We ran r2SCAN+rVV10 shifted to the HSE06 gap on RbReO2F4 (space group P-421m, no. 113) and found that its refractive index at 589 nm (across c) is 1.63 and its refractive index at 589 nm (along c) is 1.61. When RbNaMg2Sb2 (space group P4mm, no. 99) is calculated with r2SCAN+rVV10 shifted to the HSE06 gap, the refractive index at 589 nm (across c) is 3.31 and the refractive index at 589 nm (along c) is 3.40. We ran r2SCAN+rVV10 shifted to the HSE06 gap on C6O3N6 (space group P63/m, no. 176) and found that its refractive index at 589 nm (across c) is 2.28 and its refractive index at 589 nm (along c) is 1.44. When rhombohedral InSe is calculated with r2SCAN+rVV10 shifted to the HSE06 gap, the refractive index at 589 nm (across c) is 2.97 and the refractive index at 589 nm (along c) is 3.07. We ran r2SCAN+rVV10 shifted to the HSE06 gap on ZrW2O8 (space group C2/m, no. 12) and found that its refractive index at 589 nm (at 40° from c) is 2.04, its refractive index at 589 nm (along b) is 2.11 and its refractive index at 589 nm (at 46° from a) is 2.14. We ran r2SCAN shifted to the HSE06 gap on SrCeCuSeS2 (space group Cmcm, no. 63) and found that its refractive index at 589 nm (along a) is 2.41, its refractive index at 589 nm (along b) is 2.30 and its refractive index at 589 nm (along c) is 2.42. When Na5SnAs3 (space group P21/c, no. 14) is calculated with r2SCAN shifted to the HSE06 gap, the refractive index at 589 nm (along b) is 3.29, the refractive index at 589 nm (at 52° from c) is 3.59 and the refractive index at 589 nm (at 21° from a) is 3.85. When Cu4NiSi2S7 (space group P1) is calculated with r2SCAN shifted to the HSE06 gap, the refractive index at 589 nm (at 40° from b) is 3.13, the refractive index at 589 nm (at 19° from a) is 3.48 and the refractive index at 589 nm (at 33° from c) is 3.82. When BaSrBiSbO6 (space group P-1) is calculated with r2SCAN shifted to the HSE06 gap + spin-orbit coupling, the refractive index at 589 nm (at 43° from c) is 2.25, the refractive index at 589 nm (at 49° from b) is 2.26 and the refractive index at 589 nm (at 36° from a) is 2.28. When C16H12Ag2N8 (space group P-1) is calculated with r2SCAN+rVV10 shifted to the HSE06 gap, the refractive index at 589 nm (at 30° from c) is 1.59, the refractive index at 589 nm (at 58° from a) is 1.95 and the refractive index at 589 nm (at 33° from b) is 2.00. When CaSnS3 (space group Pnma, no. 62) is calculated with r2SCAN shifted to the HSE06 gap, the refractive index at 589 nm (along a) is 3.20, the refractive index at 589 nm (along b) is 3.07 and the refractive index at 589 nm (along c) is 2.83. We ran r2SCAN shifted to the HSE06 gap on CsKNi(CN)4 (space group C2/c) and found that its refractive index at 589 nm (at 11° from a) is 1.50, its refractive index at 589 nm (along b) is 1.73 and its refractive index at 589 nm (at 23° from c) is 1.75. When KCaPO4 (space group Pnma) is calculated with r2SCAN shifted to the HSE06 gap, the refractive index at 589 nm (along a) is 1.67, the refractive index at 589 nm (along b) is 1.65 and the refractive index at 589 nm (along c) is 1.66. We ran r2SCAN+U+rVV10 shifted to the HSE06 gap on Fe5(TeO3)6Cl2 (space group P1, no. 1) and found that its refractive index at 589 nm (at 18° from c) is 2.32, its refractive index at 589 nm (at 41° from b) is 2.38 and its refractive index at 589 nm (at 13° from a) is 2.49. When RbTlPaBr6 (space group P-31c, no. 163) is calculated with r2SCAN+rVV10 shifted to the HSE06 gap, the refractive index at 589 nm (across c) is 1.79 and the refractive index at 589 nm (along c) is 1.76. When C7H4N2O2 (space group P212121, no. 19) is calculated with r2SCAN+rVV10 shifted to the HSE06 gap, the refractive index at 589 nm (along a) is 1.99, the refractive index at 589 nm (along b) is 1.98 and the refractive index at 589 nm (along c) is 1.89.